At the HISS level, V_O defect in amorphous InGaZnO$_4$ with a low density of 4.75 g/cm³ (remark: a learned potential made the glass; not checked against measurements) shows a standard deviation among sites of the lowest single-hop migration barrier of the vacancy, charge state +2 of 0.39 eV.